First-principles data

Within constrained RPA (on r2SCAN's bands without spin), Li2AgO2 in C2/m (bands: r2scan) is found to have a cRPA Hubbard U for the frontier d bands of 2.8 eV, a U/W (cRPA, frontier d bands) of 2.56 and a ratio (cost of electron transfer between two ions)/(orbital broadening by hopping) of 3.23. Within constrained RPA (on r2SCAN's bands without spin), Cs2AgMoCl6 in Fm-3m (bands: r2scan) is found to have a cRPA Hubbard U for the frontier d bands of 3.3 eV, an on-site exchange interaction J of the frontier d bands in the constrained random-phase approximation of 0.30 eV, a U/W (cRPA, frontier d bands) of 12.40 and a ratio (cost of electron transfer between two ions)/(orbital broadening by hopping) of 14.51. Within constrained RPA (on PBEsol's bands without spin), ZrCuF$_{6}$ in I4/m is found to have a cRPA Hubbard U for the frontier d bands of 6.8 eV, an on-site exchange interaction J of the frontier d bands in the constrained random-phase approximation of 0.67 eV, a U/W (cRPA, frontier d bands) of 11.60 and a ratio (cost of electron transfer between two ions)/(orbital broadening by hopping) of 9.68. LaCoO3 in Pnma was studied in constrained RPA (on PBEsol's bands without spin), where its cRPA Hubbard U for the frontier d bands equals 3.3 eV, its on-site exchange interaction J of the frontier d bands in the constrained random-phase approximation equals 0.44 eV, its U/W (cRPA, frontier d bands) equals 0.78 and its ratio (cost of electron transfer between two ions)/(orbital broadening by hopping) equals 1.37. Within constrained RPA (on r2SCAN's bands without spin), TcO$_{3}$·H$_{2}$O in Cm (bands: r2scan) is found to have a cRPA Hubbard U for the frontier d bands of 2.8 eV, an on-site exchange interaction J of the frontier d bands in the constrained random-phase approximation of 0.24 eV, a U/W (cRPA, frontier d bands) of 0.66 and a ratio (cost of electron transfer between two ions)/(orbital broadening by hopping) of 0.86. Within constrained RPA (on r2SCAN's bands without spin), CuK$_{2}$F$_{4}$ in Cmce (bands: r2scan) is found to have a cRPA Hubbard U for the frontier d bands of 3.2 eV, a U/W (cRPA, frontier d bands) of 7.21 and a ratio (cost of electron transfer between two ions)/(orbital broadening by hopping) of 7.69. Within constrained RPA (on PBEsol's bands without spin), HgCuF$_{4}$ in I4/mcm is found to have a cRPA Hubbard U for the frontier d bands of 3.9 eV, a U/W (cRPA, frontier d bands) of 8.75 and a ratio (cost of electron transfer between two ions)/(orbital broadening by hopping) of 10.55. ZnCu$_{2}$O$_{3}$ in I$\bar{4}$m2 (bands: pbesol) was studied in constrained RPA (on PBEsol's bands without spin), where its cRPA Hubbard U for the frontier d bands equals 2.4 eV, its U/W (cRPA, frontier d bands) equals 1.55 and its ratio (cost of electron transfer between two ions)/(orbital broadening by hopping) equals 1.47.